DFT results

The nitrogen-vacancy pair (N_{P}–Vac_{Ga}) in zinc-blende GaP (F-43m) (most stable geometry for each charge state) was studied in HSE06 (remark: it may have changed its form; not checked against measurements), where its charge transition level ε(-1/-2) relative to the VBM at -2% biaxial strain in the (001) plane, most favorable defect orientation equals 0.622 eV.

The gold-germanium pair (Au_{Si}–Ge_{Si}) in c-Si (charge +1, spin 1, about Cs symmetry, nucleus: Si with 4 Si at 2.35 to 2.36 Å, 5.95 Å from the atom with the most spin, mean of 2 alike) was studied in HSE06 (remark: the ground state is unsure; the isotropic part lacks core polarization), where its ²⁹Si isotropic hf coupling (Axx + Ayy + Azz)/3 equals -9.21 MHz and its anisotropic HF interaction constant b for ²⁹Si (defined by A∥ = a + 2b) equals -2.42 MHz.

An O atom (neighbours Ga at 1.86 Å (which has 4 O), Ga at 1.91 Å (3 O), Zn at 1.99 Å (4 O); 2.02 Å from the defect) at an O vacancy (charge 0; the missing O was bonded to 1 Ga and 3 Zn; nearest metals Ga at 1.4 Å, Zn at 2.0 Å, Zn at 2.4 Å, Zn at 2.5 Å and Ga at 3.4 Å) in amorphous Ga-Zn oxide (Ga:Zn = 1:2) (1 eV broadening, energy scale calibrated to ZnO's measured peak) was studied in r2SCAN with a full core hole (remark: not checked against measurements; a learned potential made the glass; includes a lasting rearrangement of the glass), where its maximum cross-section σ_max of the 1st of 3 O K-edge absorption peaks equals 1.18 Mb, its absolute height of the 2nd of 3 peaks in the oxygen K-edge absorption spectrum equals 0.98 Mb and its O K-edge XAS peak height (absolute cross section, 3rd of 3 peaks) equals 0.34 Mb.

Within PBEsol on HSE06 geometries, a native silicon interstitial (Si_{i}) in 4H-SiC (P63mc) (4H polytype, charge +1, spin 1/2, about C1 symmetry, nucleus: Si with 4 C at 1.82 to 2.02 Å and 1 Si at 2.36 Å, with the most spin) (remark: this charge is never the stable one; probably depends on the cell's size; sensitive to the k-mesh; rough, as it's sensitive to the k-mesh; the isotropic part lacks core polarization) is found to have a ²⁹Si isotropic hf coupling (Axx + Ayy + Azz)/3 of -24.7 MHz and an anisotropic HF interaction constant b for ²⁹Si (defined by A∥ = a + 2b) of -5.28 MHz.

The aluminum-oxygen pair (Al_{C}–O_{C}) in C (Fd-3m) (charge -2, spin 1/2, about C1 symmetry, nucleus: C with 4 C at 1.48 to 1.56 Å, 1.48 Å from the atom with the most spin) was studied in PBEsol on HSE06 geometries, where its ¹³C Fermi contact term a equals -15.4 MHz, its dipolar ¹³C hyperfine coupling constant T (A∥ = a_iso + 2T) equals 1.55 MHz and its Voronoi spin population of the atom equals 0.010 electrons.

Phosphorus incorporated on the magnesium sublattice (P_{Mg}) in MgAl2O4 spinel (Fd-3m) (growth conditions chosen to minimise the dopant's formation energy, chemical potentials of 0 eV (P) and -2.57 eV (Mg) referenced to the elements) was studied in r2SCAN with HSE06 band edges (remark: not checked against measurements), where its energy of formation for net charge +2 with the electron chemical potential at the VBM equals -3.62 eV, its energy of formation for net charge +1 with the electron chemical potential at the VBM equals 0.11 eV, its energy of formation for net charge 0 with the electron chemical potential at the VBM equals 5.21 eV and its energy of formation for net charge -1 with the electron chemical potential at the VBM equals 10.90 eV.

Within ωB97M-V//r2SCAN+rVV10, the reaction O-InCl2* + H2O → O-InCl(OH)* + HCl (co-reactant's ligand exchange; following O-H* + InCl3 → O-InCl2* + HCl; the grafted In is bonded to one O and one OH of the surface) on hydroxylated rutile SnO2(110) with 4.7 terminal OH and 4.7 bridging OH per nm² (surface supercell of 1.29 nm²) (remark: not checked against measurements; sensitive to the slab's thickness) is found to have an adsorption energy before reaction (negative if bound) of -0.90 eV, an overall reaction energy at the best site found, separated reactants to separated products of 0.60 eV and a reaction energy from separated reactants to adsorbed products, before desorption of 0.25 eV.

an individual Al adatom at the Au(111) B-step with triangular microfacets was studied in r2SCAN+rVV10 (remark: this method missed its lab check on barriers; the adatom is metastable, as it's lower once it enters or rearranges the surface), where its hopping activation energy on the upper side of the step, on the terrace equals 0.099 eV, its energy barrier for an adatom at the upper step edge to hop down to the lower terrace equals 0.266 eV, its Ehrlich–Schwoebel barrier for hopping (step-descent saddle energy minus terrace saddle energy) equals 0.110 eV, its push-out barrier for step descent, from the upper edge equals 0.018 eV and its Schwoebel barrier for exchange at the step edge (descent saddle less terrace saddle) equals -0.139 eV.

Within transition-state theory on r2SCAN+rVV10, the etch step (*O)2SiF2 + F(g) → (*O)SiF3 + *O• (F• breaking the Si-O back bond, from the Si side; once the site has reacted with 1 HF) on α-cristobalite SiO2(101) at a surface fluorine density of 4.9 nm⁻² (cell area 1.63 nm²) (remark: this method missed its lab check on barriers; a barrierless path may exist; semilocal DFT tends to lower or remove radicals' barriers) is found to have a log10 of the surface reaction rate constant in s⁻¹ at 25 °C, from the adsorbed state of 11.1, a log10 of the surface reaction rate constant in s⁻¹ at 250 °C, from the adsorbed state of 11.5 and a log10 of the surface reaction rate constant in s⁻¹ at 600 °C, from the adsorbed state of 11.7.

a Si vacancy near the interface of Al2O3 on 4H-SiC(0001) (3.3 Å into the 4H-SiC from interface 1, the Si face, (0001), of 4H-SiC against Al2O3, at a site bonded to 4 C) was studied in HISS (remark: one site in one model; the same calculation in HSE06 missed its lab check), where its thermodynamic charge-state transition energy (-1/-2) measured from the valence band top of 4H-SiC equals 2.72 eV and its thermodynamic charge-state transition energy (-2/-3) measured from the valence band top of 4H-SiC equals 3.13 eV.

The removal of one surface atom as H2O(g) on initially adsorbate-free monoclinic WO3(001) after uptake of 2.8 HF per nm² (cell area 1.08 nm²) was studied in HSE06//r2SCAN+rVV10 (remark: not checked against measurements; an upper bound), where its minimum removal energy over the sites sampled, any ligands coming from the surface equals 0.89 eV.

Within B3LYP-D4/C-PCM, the second intermediate in the aqueous cleavage of the Ge-O bond of Ge(SiH3)3-OH (a cluster model of SiGe) by F⁻ (3 further explicit waters, etchant at 1 mol/L, associative path; at this point: adduct) is found to have a distance between the central Ge and the leaving O of 2.462 angstrom, a Ge-F bond length (entering group) of 1.908 angstrom and an angle between the newly formed bond and the leaving-group bond of 178 °.

interstitial Cl in amorphous In-Ga oxide (In:Ga = 1:5) (at a site where it rests at charge -1 as a chloride ion, with Cl bonded to In at 2.58 Å, Ga at 2.65 Å, Fermi level at the conduction band minimum, against ½Cl2) was studied in HISS (remark: a learned potential made the glass; not checked against measurements; one site in one model), where its formation energy in charge state -1 equals -1.29 eV.

Within LAK on r2SCAN geometries, a Ga atom (bonded to 4 O at 1.81 to 1.87 Å) in amorphous Ga-Zn oxide (Ga:Zn = 1:1) (defect-free, quenched sample 7) (remark: such values missed their lab check; a learned potential made the glass) is found to have a ⁷¹Ga C_Q of 16.8 MHz.

Within HSE06, the aluminum-molybdenum pair (Al_{In}–Mo_{In}) in bixbyite In2O3 (most stable geometry for each charge state) (remark: not checked against measurements) is found to have an ε(+1/+2) − Ev of 2.41 eV, a pressure coefficient of the energy separation from the VBM up to the (+2/+1) level of -22 meV/GPa and a pressure coefficient of the energy separation from the (+2/+1) level up to the CBM of 59 meV/GPa.

Within ωB97X-D3(BJ), the gas-phase ligand exchange Ir(acac)(cod) + AlI3 → Ir(cod)I + Al(acac)I2 (acac: acetylacetonate, cod: 1,5-cyclooctadiene) is found to have a r(Ir–I) for the bond formed in the first product of 2.57 angstrom, a Mayer bond order of the first product's new iridium–iodine bond of 0.88, a Hirshfeld charge of Ir in the first product of 0.19 e, a new Al–O bond length in the second product of 1.80 angstrom, a Mayer bond order of the new Al-O bond in the second product of 1.59 and a q(Al) (Hirshfeld, second product) of 0.38 e.